Computed values

When Ga3Co2Sr [Cmcm] is calculated with r²SCAN, the density ρ is 6.69 g/cm³, the energy above the convex hull of competing phases is 31 meV/atom, the cohesive energy is 3.63 eV atom⁻¹ and the DOS at E_F is 0.52 per eV per atom.

When FeCu8Y3Sr6O22 [Pmm2] is calculated with r2SCAN+U, the G is 59 GPa and the Young's modulus (Y) is 156 GPa.

We ran r²SCAN on GeAs4Te7 [P-3m1] and found that its ε_inf is 56.31.

When Ru2Ge [Pnma] is calculated with G0W0@r2SCAN, the inelastic lifetime τ of 2 eV electrons in the G0W0 approximation is 4.5 fs, the single-shot GW inelastic MFP of excited electrons at 2 eV is 1.7 nm, the single-shot GW inelastic MFP of excited electrons at 5 eV is 1.2 nm, the τ_h at 2 eV (G₀W₀) is 3.2 fs and the G0W0 hole inelastic mean free path at 2 eV is 0.7 nm.

When the (01-12) facet of Zn2Ag3SbO6 [R-3c] is calculated with r²SCAN, the specific surface energy is 0.94 J/m2.

When Y6PoO12 [R-3] is calculated with r²SCAN, the ε_elec from r2SCAN is 4.22.

We ran Boltzmann equation in r2SCAN on Sn2ZnBeAs4 [I-4] and found that its r2SCAN BTE coherent share of κ_lat at 300 K is 0.26 %, its ratio of largest to smallest principal lattice thermal conductivity at 300 K from the phonon Boltzmann equation at the r²SCAN level is 1.16, its minimum principal component of κ_ph(300 K) from the BTE at the r²SCAN level is 16.66 W/(m·K), its mean fractional phonon linewidth at T = 300 K from r²SCAN Boltzmann transport calculations is 0.44 % and its average κ_L at 300 K (BTE, r2SCAN) is 18.40 W/(m·K).

When scandium monotelluride (ScTe) [P63/mmc] (wavelength: 555, thickness: 200) is calculated with PBEsol, the CIE 1976 colour parameter b* is 1, the C* value in CIELAB colour space is 9, the fraction of incident solar radiation absorbed by a flat surface is 51 %, the visible light transmission (VLT) at 200 nm film thickness is 0.00 %, the energy width of the hyperbolic regime is 0.00 eV and the polarised reflectance contrast ΔR at 555 nm is 7 points.

When magnesium zirconate (MgZrO3) [R-3] (temperature: 900, bands: hse06, carriers: holes, doping: 19) is calculated with r2SCAN's bands fitted to HSE06's (with spin-orbit coupling), the HSE06 band gap of the underlying bands, including spin–orbit coupling is 6.22 eV.

We ran r²SCAN on scheelite-type lutetium orthovanadate [I41/a] and found that its formation energy per atom is -3.23 eV atom⁻¹.

When the (11-23) facet of Bi3GeSe6 [R3] is calculated with r2SCAN+rVV10 (remark: perhaps lowered by a distortion), the specific surface energy is 0.30 J/m2.

When the (116) surface of In2GaP3 [I-4m2] is calculated with r²SCAN, the E_vac − E_VBM is 5.45 eV.

When the (010) surface of Zr3SnO8 [P2] is calculated with PBEsol, the specific surface energy is 1.28 J/m2.

We ran r2SCAN+rVV10, at 300 K with vibrations on CuSb [P63/mmc] and found that its phonon-corrected volume V at 300 K from the r2SCAN meta-GGA is 19.30 Å^3/atom.

We ran r2SCAN+rVV10 on Cd3SbCl3 [Pm] and found that its cell volume per atom is 32.0 Å^3/atom.

We ran r2SCAN's bands fitted to HSE06's (with spin-orbit coupling) on SnCs2Se3 [C2/m] and found that its HSE06 band gap of the underlying bands, including spin–orbit coupling is 2.75 eV.